DFT results

Formula  Case  Functional  Co–Co distance [angstrom]  Shortest Co–C interatomic distance [angstrom]
gaseous Co2(CO)8⁺  doublet, rearranged, cation of: dicobalt octacarbonyl  ωB97X-D3(BJ)  2.499  1.815